Calculated properties

At the HSE06 hybrid DFT level, interstitial H near the interface of SiO<sub>2</sub> with GaN of either polarity (4.8 Å from interface 2 toward the GaN bulk, N-polar GaN(000-1) in contact with SiO<sub>2</sub>, +1 charge state bonded to 1 N, -1 charge state bonded to 3 Ga) (remark: one site in one model; one charge is only metastable; this method missed its lab check) shows a transition level above valence band of GaN (+1/0) of 3.69 eV, a transition level below conduction band of GaN (+1/0) of -0.48 eV, a transition level above valence band of amorphous SiO2 (+1/0) of 4.76 eV and a transition level below conduction band of amorphous SiO2 (+1/0) of 2.71 eV.

At the r2SCAN meta-GGA level, O on N's site with added H near the interface of pseudomorphic Al0.25Ga0.75N on GaN(0001) (3.4 Å into the Al0.25Ga0.75N from interface 1, the Ga face, (0001), of GaN against Al0.25Ga0.75N) (remark: one site in one model; a metastable level in HSE06; the same calculation in HSE06 missed its lab check) shows a transition level above valence band of GaN (+1/0) of 0.97 eV.

At the r2SCAN meta-GGA level, F on N's site with added H near the interface of Al2O3 on GaN(0001) (4.7 Å into the GaN from interface 1, the Ga face, (0001), of GaN against Al2O3) (remark: one site in one model; its depth differs with its charge; the same calculation in HSE06 missed its lab check) shows a transition level above valence band of GaN (+3/+1) of 0.77 eV.

At the TASK level, interstitial hydrogen close to the interface between Al<sub>2</sub>SiO<sub>5</sub> and GaN(0001) (N-face (000-1) GaN/amorphous Al<sub>2</sub>SiO<sub>5</sub> interface 2, 2.8 Å on the a-Al<sub>2</sub>SiO<sub>5</sub> side, bonded to 1 O in charge state +1, to 1 Al in charge state -1) (remark: one site in one model; one charge is only metastable; the same calculation in HSE06 missed its lab check) shows a transition level above valence band of GaN (+1/0) of 4.40 eV.

According to r2SCAN meta-GGA, a V_N–H complex near the Si<sub>3</sub>N<sub>4</sub>/polar GaN interface (interface 1 (Si<sub>3</sub>N<sub>4</sub> on Ga-polar GaN(0001)), 3.9 Å into the GaN) (remark: one site in one model; the passivant doesn't stay bonded at the defect; the same calculation in HSE06 missed its lab check) has a transition level above valence band of GaN (+2/0) of 1.48 eV.

At the TASK level, V_O defect in the interface region of HfO<sub>2</sub> on GaN(0001) (Ga-face (0001) GaN/a-HfO<sub>2</sub> interface 1, site 3.3 Å into the HfO<sub>2</sub>, bonded to 4 Hf) (remark: one site in one model; one charge is only metastable; the glass itself may hold the carrier; the defect moves or rebonds away from this site; not converged with the cell's size; a lower structure may be missing; the same calculation in HSE06 missed its lab check) shows a transition level above valence band of GaN (+2/-2) of 3.82 eV.